| formula | space group | case | functional | remark | substitution energy [eV] |
|---|---|---|---|---|---|
| Ga2AlAsSb2 | Cm, no. 8 | Mg replacing Al (Mg_Al), 1 out of 6 | r²SCAN+D3(BJ)-ATM | doubtful | 0.38 |
| MgHgZn2Se4 | I-42m, no. 121 | Cu replacing Zn (Cu_Zn), 1 out of 8 | GGA-PBEsol | - | 1.56 |
| H6PNO4 | I-42d, no. 122 | Si replacing P (Si_P), 1 out of 4 | PBEsol+D3(BJ) | doubtful: it includes the strain energy of another functional's geometry | 1.58 |
| tetragonal zirconium(IV) oxide | - | Sn replacing Zr (Sn_Zr), 1 out of 16 | MACE-MPA-0 (machine-learned potential) | - | 5.29 |
| Sc4Ru2GaSn | R-3m, no. 166 | Pb replacing Sn (Pb_Sn), 1 out of 4 | mBEEF | doubtful: it includes the strain energy of another functional's geometry | 0.61 |
| 6H-zinc monosulfide | - | As replacing Zn (As_Zn) (site 2 of 3), 1 out of 24 | r²SCAN | - | 4.26 |
| Y2NbIr4Si3 | P-4m2 | Al substituting for Si (5-fold site), 1 in 12 | r²SCAN | - | 0.62 |
| Bi4STe5 | P1 | As substituting for Te (site 5 of 5), 1 in 15 | rVV10 | - | 0.95 |